First-principles data

- YMg3Au4 in P4/mmm: r²SCAN DOS at the Fermi level (SOC included) 0.40 per eV per atom
- Ti3Mn2Ga in P4/mmm: r²SCAN plasma frequency 3.21 eV, √⟨v_F²⟩ 3.62 ×10⁵ m/s, λ × ρ$_{0}$ 18.8 ×10⁻¹⁶ Ω m², ω$_{p}$,min 1.82 eV, largest principal value of ω$_{p}$ 3.72 eV, ρλ product along the best axis 14.2 ×10⁻¹⁶ Ω m²